Simulation summary

| Compound | Space group | Theory | Result |
|---|---|---|---|
| NaZnSnSb | P61, No. 169 | r2SCAN | volume 27.1 Å³/atom |
| KW3Te3 | P63/m, No. 176 | r²SCAN+rVV10 | shear modulus 24 GPa; Young's modulus 59 GPa |
| BaSrMg4N4 | P-3m1 | r2SCAN | bulk modulus 97 GPa |
| Pd3Bi5Te | P3m1 | r²SCAN with the coupling to phonons | Sommerfeld coefficient γ in r2SCAN 14.03 mJ/(mol K²) |